Computed values

Rb2Zn2TeO6 (C2/m) by r²SCAN => closest Te–O contact distance 1.95 Å, closest Zn–O contact distance 2.12 Å, closest Rb–O contact distance 2.80 Å
Zr5Ru3 (P4/mmm) by r²SCAN => closest Zr–Ru contact distance 2.83 Å
tetragonal NaAg5Br8 (I-4, No. 82) by r²SCAN+rVV10 => closest Ag–Br contact distance 2.68 Å, closest Na–Br contact distance 2.80 Å
CHA-type SiO2 by r²SCAN => closest Si–O contact distance 1.61 Å
tetragonal TiRhPdSn (I-4m2, No. 119) by r²SCAN => closest Rh–Sn contact distance 2.79 Å, closest Ti–Pd contact distance 2.79 Å, closest Ti–Rh contact distance 2.79 Å
V5As4 (I4/m) by r²SCAN => closest V–As contact distance 2.48 Å
K2Au(IO3)5 (Cmc21) by r²SCAN => closest I–O contact distance 1.80 Å, closest Au–O contact distance 1.99 Å, closest K–O contact distance 2.76 Å
tetragonal CrMnRh6 (P4/mmm, No. 123) by r²SCAN => first-neighbor distance r(Rh–Rh) 2.66 Å, closest Cr–Rh contact distance 2.67 Å, closest Mn–Rh contact distance 2.68 Å